Calculated properties

crystal; symmetry; functional; remark; result
F1 O4 S1 Tl3; Fm-3m; HSE06; -; calculated smallest valence-to-conduction band separation at the same k-point 4.16 eV
Cl6 Li1 Ti2; P-1; r²SCAN+U+rVV10; -; volume per atom 22.0 Å^3/atom
RbNa2Zn3As3; P4/nmm; HSE06; -; calculated smallest valence-to-conduction band separation at the same k-point 1.04 eV
Li3 O13 V6; Cm; r²SCAN+U; -; "ρ 3.78 g cm⁻³; formation energy with respect to competing phases 75 meV/atom"
Br3 Li1 Pb1; R3c; PET-MAD, harmonic (on a structure that the potential relaxed and DFT didn't); -; "wavenumber of the lowest-lying q = 0 optical phonon computed with an ML potential (negative for an unstable mode) 47 1/cm; ω_max(Γ) (MLIP, no LO-TO splitting) 230 1/cm; lowest phonon frequency at cell-doubling wavevectors from a machine-learning potential (negative if imaginary) 22 1/cm; imaginary soft-mode frequency from an ML potential (most negative value, 0 if none) 0 1/cm; upper limit of the phonon spectrum predicted by an ML potential 249 1/cm; mean phonon frequency ⟨ω⟩ (MLIP) 102 1/cm"
As2 Ba2 Li1 Mg1; Ibam; r2SCAN; -; "maximum on-site magnetic moment 0.14 μ_B; magnetic polarization J 0.06 T; Fermi-level spin polarization magnitude 88 %; E(lowest non-FM order) − E(FM) 35 meV per magnetic atom"
B4 Mn1 Nb1; Pbam; r2SCAN; -; formation enthalpy -0.45 eV/atom
Cr1 F6 Na1 Sr1; P21/c; r²SCAN+U; the magnetic order is undecided; magnetic moment per atom 0.33 Bohr magnetons per atom
Al1 Br10 K3 Zr1; P1; HSE06; -; calculated E_gap 3.85 eV
Cl2 Hg7 O6; P-1; r²SCAN+D4; -; volume per atom 18.8 Å^3/atom
HgGa2Se4; I-42m; an optimally tuned hybrid (PBE-based); -; "optimally tuned αSR 28.3 %; spread of the Wannier function used for tuning 2.68 Å²"
CaZnSi2P4; Pc; HSE06; -; calculated smallest valence-to-conduction band separation at the same k-point 1.98 eV